According to DFT (LDA), InAgPdCo (Pmmm) (+4.5% shear, axes [001] and [010]) (remark: doubtful: it relaxed to a cell whose proportions differ from the given one's by over 8%) has a density of electronic states g(E) within roughly 0.2 eV on either side of the Fermi level of 0.933 states/eV per atom, an average Fermi velocity of 2.190 10⁵ m/s, a spin polarization P close to the Fermi level of -71.10 %, a maximum spin magnetic moment on a single atom of 0.924 Bohr magnetons, a strain energy of 5.411 meV atom⁻¹ and a shear component of the stress tensor of 2.595 GPa.
At the DFT (r2SCAN) level, Ir6Hf3MnMg2 (Immm) shows a softest optical mode frequency at q = 0 (negative if unstable) of 79.00 1/cm.
According to DFT (r2SCAN), AuLaSe2 (C2/m) ((001) biaxial strain, ε = -2%) has a strain energy of 4.219 meV atom⁻¹ and an avg. in-plane stress (+ = tension) of -1.099 GPa.
At the MACE-MPA-0 (machine-learned potential) level, NiAs-type CrTe (remark: without LO-TO splitting) shows a top zone-centre optical mode of 191 1/cm.
According to DFT (r2SCAN), CuIr5 (P4/mmm) has a ρ0 × λ (∥ c) of 6.834 10⁻¹⁶ Ω m².
According to r2SCAN+D4+SOC, CsRbCd2P2 (P4mm) (+1.6% biaxial strain in the (001) plane, other dimensions held) has a strain energy of 3.451 meV atom⁻¹ and an avg. in-plane stress (+ = tension) of 1.157 GPa.
At the PET-MAD-S 1.6 (machine-learned potential) level, Pb2CdSn3Te6 (C2/m) shows a GH of 19.73 GPa, a Young's modulus E in the Hill approximation of 50.61 GPa, a ν_VRH of 0.282, an isotropic aggregate VP of 3.055 km/s, a speed of sound (shear waves, polycrystal) of 1.683 km/s and a θD from elastic constants of 174.5 K.
At the DFT-PBEsol level, SnCuNi2 (I4/mmm) (remark: without LO-TO splitting) shows a top zone-centre optical mode of 247 1/cm.